Within hybrid DFT (HSE06), a (100) film of MnGe4Se5 (about 9 Å thick, with Sn for the outermost Ge) is found to have a largest spin moment on one atom of 4.477 μB.
Within DFT (r2SCAN), Ge substituting for Zn (site 2 of 3) in Zn3Mo2O9 [P21/m] (1 in 6) is found to have a substitution energy of 2.10 eV.
Within DFT (r2SCAN), a (11-20)-oriented surface of Sr2AuAl intermetallic [R3m, No. 160] (d_slab = 4.5 Å) is found to have a mean distance to the nearest neighbour of 2.811 Å, a distance between the film's outermost nuclei of 2.747 Å and a shortest distance between two atoms of 2.523 Å.
Within PBEsol+DMFT, Rh substituting for Mg (4-fold site) in Mg3Nb6O11 [P-3m1] (1 in 6) is found to have a largest lasting moment of a d shell in the paramagnet of 2.616 μB and a largest instantaneous moment of a d shell of 2.692 μB.
Within DFT (r2SCAN), FeB-type TiSi(110) (d_slab = 6.3 Å) is found to have a surface energy of 1.93 J/m².
Sb substituting for Pb (6-fold site) in Pb3O4 [P42/mbc] (1 in 12) was studied in DFT (LDA) (remark: doubtful: it includes the strain energy of another functional's geometry), where its substitution energy equals -1.57 eV.
Sr3IrC3P2N [Pm, No. 6] was studied in r2SCAN+rVV10, where its volume equals 21.2 Å³ per atom.
Within hybrid DFT (HSE06), a neutral missing Mn atom (V_Mn) in brownmillerite-type Sr2MnGaO5 (36 atoms per supercell, pure elements as reference) (remark: doubtful: it includes the strain energy of another functional's geometry) is found to have a formation energy of 6.67 eV.